Computed values

MgTi₃N₄ in Pm3̄m, spin-orbit: if heavy | r²SCAN | ρph(300 K) along the best-conducting direction (r2SCAN, SOC-corrected where applicable) 22.76 μΩ·cm | maximum-to-minimum directional resistivity ratio from r2SCAN with any spin-orbit coupling correction 1.00 | phonon-limited resistivity at 77 K from the Ziman formula (r2SCAN, including any spin-orbit correction) 1.49 μΩ·cm | relative temperature coefficient of the electron-phonon resistivity, d(ln ρ)/dT, at 300 K 0.451 % per K | electron Drude lifetime τD at T = 300 K from r2SCAN, with spin–orbit correction if any 6.8 fs | r2SCAN plasma energy including any spin-orbit correction 5.62 eV
Zr₃CuSi₃As₃ in P4/nmm, spin-orbit: if heavy | r²SCAN | ρph(300 K) along the best-conducting direction (r2SCAN, SOC-corrected where applicable) 15.36 μΩ·cm | maximum-to-minimum directional resistivity ratio from r2SCAN with any spin-orbit coupling correction 12.92 | phonon-limited resistivity at 77 K from the Ziman formula (r2SCAN, including any spin-orbit correction) 2.68 μΩ·cm | r2SCAN phonon-limited temperature coefficient of resistivity α at 300 K with any correction for spin-orbit coupling 0.382 % per K | electron momentum relaxation time at 300 K (Drude model) 14.3 fs | unscreened plasma frequency ωp from the r²SCAN functional 3.93 eV
YZrPd₆ in P4/mmm | r²SCAN | ρph(300 K) along the best-conducting direction (r2SCAN, SOC-corrected where applicable) 5.98 μΩ·cm
ScGe (scandium monogermanide) in Cmcm, spin-orbit: if heavy | r²SCAN | ρph(300 K) along the best-conducting direction (r2SCAN, SOC-corrected where applicable) 10.93 μΩ·cm | maximum-to-minimum directional resistivity ratio from r2SCAN with any spin-orbit coupling correction 5.73 | phonon-limited resistivity at 77 K from the Ziman formula (r2SCAN, including any spin-orbit correction) 2.67 μΩ·cm | r2SCAN phonon-limited temperature coefficient of resistivity α at 300 K with any correction for spin-orbit coupling 0.377 % per K | electron momentum relaxation time at 300 K (Drude model) 14.2 fs | unscreened plasma frequency ωp from the r²SCAN functional 3.98 eV
LiMg2Ga in Fm-3m, spin-orbit: if heavy | r²SCAN | ρph(300 K) along the best-conducting direction (r2SCAN, SOC-corrected where applicable) 26.31 μΩ·cm | maximum-to-minimum directional resistivity ratio from r2SCAN with any spin-orbit coupling correction 1.00 | phonon-limited resistivity at 77 K from the Ziman formula (r2SCAN, including any spin-orbit correction) 4.30 μΩ·cm | r2SCAN phonon-limited temperature coefficient of resistivity α at 300 K with any correction for spin-orbit coupling 0.364 % per K | electron Drude lifetime τD at T = 300 K from r2SCAN, with spin–orbit correction if any 13.0 fs | r2SCAN plasma energy including any spin-orbit correction 3.78 eV
ScTi₂B₂N₂ in R3̄m, spin-orbit: if heavy | r²SCAN | ρph(300 K) along the best-conducting direction (r2SCAN, SOC-corrected where applicable) 15.65 μΩ·cm | maximum-to-minimum directional resistivity ratio from r2SCAN with any spin-orbit coupling correction 5.37 | phonon-limited electrical resistivity at 77 K from the Ziman formula 0.92 μΩ·cm | r2SCAN phonon-limited temperature coefficient of resistivity α at 300 K with any correction for spin-orbit coupling 0.500 % per K | electron Drude lifetime τD at T = 300 K from r2SCAN, with spin–orbit correction if any 16.0 fs | r2SCAN plasma energy including any spin-orbit correction 3.77 eV
Pd₂MoO₄ in C2/c, spin-orbit: if heavy | r²SCAN | ρph(300 K) along the best-conducting direction (r2SCAN, SOC-corrected where applicable) 8.75 μΩ·cm | maximum-to-minimum directional resistivity ratio from r2SCAN with any spin-orbit coupling correction 41.87 | phonon-limited resistivity at 77 K from the Ziman formula (r2SCAN, including any spin-orbit correction) 2.13 μΩ·cm | r2SCAN phonon-limited temperature coefficient of resistivity α at 300 K with any correction for spin-orbit coupling 0.395 % per K | electron momentum relaxation time at 300 K (Drude model) 34.8 fs | unscreened plasma frequency ωp from the r²SCAN functional 3.18 eV
Ca3YMg2C6P4 in P3m1, spin-orbit: if heavy | r²SCAN | ρph(300 K) along the best-conducting direction (r2SCAN, SOC-corrected where applicable) 10.77 μΩ·cm | maximum-to-minimum directional resistivity ratio from r2SCAN with any spin-orbit coupling correction 230.15 | phonon-limited resistivity at 77 K from the Ziman formula (r2SCAN, including any spin-orbit correction) 1.42 μΩ·cm | r2SCAN phonon-limited temperature coefficient of resistivity α at 300 K with any correction for spin-orbit coupling 0.603 % per K | electron Drude lifetime τD at T = 300 K from r2SCAN, with spin–orbit correction if any 50.7 fs | r2SCAN plasma energy including any spin-orbit correction 2.45 eV
Rh₃Zn₂Al in P4/mmm, spin-orbit: if heavy | r²SCAN | ρph(300 K) along the best-conducting direction (r2SCAN, SOC-corrected where applicable) 3.83 μΩ·cm | maximum-to-minimum directional resistivity ratio from r2SCAN with any spin-orbit coupling correction 1.31 | phonon-limited electrical resistivity at 77 K from the Ziman formula 0.64 μΩ·cm | r2SCAN phonon-limited temperature coefficient of resistivity α at 300 K with any correction for spin-orbit coupling 0.365 % per K | electron Drude lifetime τD at T = 300 K from r2SCAN, with spin–orbit correction if any 31.0 fs | r2SCAN plasma energy including any spin-orbit correction 6.17 eV
ZrSiS in P4/nmm, spin-orbit: if heavy | r²SCAN | ρph(300 K) along the best-conducting direction (r2SCAN, SOC-corrected where applicable) 13.76 μΩ·cm | maximum-to-minimum directional resistivity ratio from r2SCAN with any spin-orbit coupling correction 7.41 | phonon-limited electrical resistivity at 77 K from the Ziman formula 1.42 μΩ·cm | r2SCAN phonon-limited temperature coefficient of resistivity α at 300 K with any correction for spin-orbit coupling 0.418 % per K | electron Drude lifetime τD at T = 300 K from r2SCAN, with spin–orbit correction if any 39.8 fs | r2SCAN plasma energy including any spin-orbit correction 2.52 eV
YMgAlB₆ in Pmma, spin-orbit: if heavy | r²SCAN | ρph(300 K) along the best-conducting direction (r2SCAN, SOC-corrected where applicable) 4.10 μΩ·cm | maximum-to-minimum directional resistivity ratio from r2SCAN with any spin-orbit coupling correction 2.71 | phonon-limited resistivity at 77 K from the Ziman formula (r2SCAN, including any spin-orbit correction) 0.26 μΩ·cm | relative temperature coefficient of the electron-phonon resistivity, d(ln ρ)/dT, at 300 K 0.572 % per K | electron Drude lifetime τD at T = 300 K from r2SCAN, with spin–orbit correction if any 31.0 fs | r2SCAN plasma energy including any spin-orbit correction 4.75 eV
KNi2In9 in P6/mmm, spin-orbit: if heavy | r²SCAN | ρph(300 K) along the best-conducting direction (r2SCAN, SOC-corrected where applicable) 16.74 μΩ·cm | maximum-to-minimum directional resistivity ratio from r2SCAN with any spin-orbit coupling correction 1.84 | phonon-limited resistivity at 77 K from the Ziman formula (r2SCAN, including any spin-orbit correction) 5.05 μΩ·cm | r2SCAN phonon-limited temperature coefficient of resistivity α at 300 K with any correction for spin-orbit coupling 0.344 % per K | electron Drude lifetime τD at T = 300 K from r2SCAN, with spin–orbit correction if any 13.0 fs | r2SCAN plasma energy including any spin-orbit correction 3.95 eV
Zr₃Zn₄Al₅ in Pmmm, spin-orbit: if heavy | r²SCAN | ρph(300 K) along the best-conducting direction (r2SCAN, SOC-corrected where applicable) 8.14 μΩ·cm | maximum-to-minimum directional resistivity ratio from r2SCAN with any spin-orbit coupling correction 1.18 | phonon-limited electrical resistivity at 77 K from the Ziman formula 1.03 μΩ·cm | r2SCAN phonon-limited temperature coefficient of resistivity α at 300 K with any correction for spin-orbit coupling 0.384 % per K | electron Drude lifetime τD at T = 300 K from r2SCAN, with spin–orbit correction if any 20.0 fs | r2SCAN plasma energy including any spin-orbit correction 5.22 eV
ZrGeAs in P4/nmm, spin-orbit: if heavy | r²SCAN | ρph(300 K) along the best-conducting direction (r2SCAN, SOC-corrected where applicable) 14.75 μΩ·cm | maximum-to-minimum directional resistivity ratio from r2SCAN with any spin-orbit coupling correction 6.62 | phonon-limited electrical resistivity at 77 K from the Ziman formula 2.94 μΩ·cm | r2SCAN phonon-limited temperature coefficient of resistivity α at 300 K with any correction for spin-orbit coupling 0.366 % per K | electron Drude lifetime τD at T = 300 K from r2SCAN, with spin–orbit correction if any 9.3 fs | r2SCAN plasma energy including any spin-orbit correction 5.06 eV
TiMoSi4 in F222, spin-orbit: if heavy | r²SCAN | ρph(300 K) along the best-conducting direction (r2SCAN, SOC-corrected where applicable) 22.13 μΩ·cm | maximum-to-minimum directional resistivity ratio from r2SCAN with any spin-orbit coupling correction 1.26 | phonon-limited resistivity at 77 K from the Ziman formula (r2SCAN, including any spin-orbit correction) 1.99 μΩ·cm | r2SCAN phonon-limited temperature coefficient of resistivity α at 300 K with any correction for spin-orbit coupling 0.415 % per K | electron Drude lifetime τD at T = 300 K from r2SCAN, with spin–orbit correction if any 18.5 fs | unscreened plasma frequency ωp from the r²SCAN functional 3.22 eV
Ti₂CH₂ in P3̄m1, spin-orbit: if heavy | r²SCAN | ρph(300 K) along the best-conducting direction (r2SCAN, SOC-corrected where applicable) 8.00 μΩ·cm | maximum-to-minimum directional resistivity ratio from r2SCAN with any spin-orbit coupling correction 1.01 | phonon-limited resistivity at 77 K from the Ziman formula (r2SCAN, including any spin-orbit correction) 0.35 μΩ·cm | r2SCAN phonon-limited temperature coefficient of resistivity α at 300 K with any correction for spin-orbit coupling 0.515 % per K | electron Drude lifetime τD at T = 300 K from r2SCAN, with spin–orbit correction if any 41.8 fs | unscreened plasma frequency ωp from the r²SCAN functional 3.82 eV